First-principles data

r²SCAN run on wurtzite BeO, V_O-H_i complex, C3v-symmetric defect, net charge +1 (remark: the H fills the vacancy) finished: average distance between the defect H atom and 3 neighboring Be atoms = 1.781 Å, total spin magnetic moment = 0 Bohr magnetons